compound; case; method; remark; result
Si(100)-(2×1)-H with singly H-terminated dimer atoms; reaction Si-H* + Si(nPr)Cl3 → Si-Si(nPr)Cl2* + HCl (ligand exchange on a hydrogen-ended surface), 1.18 nm² cell; ωB97M-V//r²SCAN+rVV10; not checked against measurements; "activation barrier relative to the adsorbed state 2.00 eV; ΔETS with reactants at infinite separation as reference 1.52 eV; barrier for the back reaction of the adsorbed products 1.32 eV; overall barrier height, largest energy difference between any state and a later, higher one, counting desorption 2.00 eV"
hydroxylated α-cristobalite SiO2(101) with 4.9 single silanols per nm²; "reaction O-Hf(C5H5)(NMe2)2* → O-HfH(C5H5)(NMe2)* + MeN=CH2 (β-hydride elimination; following O-H* + HfCp(NMe2)3 → O-Hf(C5H5)(NMe2)2* + HNMe2; the grafted Hf is bonded to one O of the surface), 1.63 nm² cell"; HSE06-D3(BJ)//r²SCAN+rVV10; "not checked against measurements; a lower path may exist"; "activation energy 2.17 eV; barrier for the back reaction of the adsorbed products 0.52 eV; overall barrier height, largest energy difference between any state and a later, higher one, counting desorption 2.37 eV"